DFT results

Compound, Space group, Case, Functional, Remark, Result, measured
cubic thallium manganese trichloride, -, -, DFT-HSE06, -, calculated maximum bandgap in the neighbourhood of the Fermi energy 4.950 eV; calculated gap between the highest occupied and lowest unoccupied levels 4.950 eV; largest atomic spin magnetic moment 4.556 μ_B, "TlMnCl3 (phase not stated): ordered moment 4.7 μB (for Mn, 4.2 K, neutron diffraction)"
BiO6Sb2Y6, Fmmm, -, MS0, doubtful: it includes the strain energy of another functional's geometry, "energy of mixing ΔE_mix (reference states: Y2BiO2 and Y2SbO2, both in space group I4/mmm) 0.583 meV per atom", -
AsBaSc, P4/nmm, "(101) slab, 4.0 Å thick layer", DFT-r2SCAN, -, E_vac − E_F 3.10 eV, -
HfSe5TeVZr, P1, -, rVV10, -, "density of states within about 0.4 eV of the Fermi energy 0.489 states/eV per atom; spin polarization ratio near the Fermi energy 65.25 %; largest atomic spin magnetic moment 1.393 μ_B; energy of mixing ΔE_mix (reference states: HfZrVTe6 and HfZrVSe6, both in space group R3) 2.661 meV per atom", -